Computed values

Within DFT (LDA), Ruddlesden-Popper Sr3Ti2O7 (stress-free) (remark: not checked against measurements) is found to have an energy relative to 2 perovskite SrTiO3 + 1 rock-salt SrO of -231.1 meV per formula unit.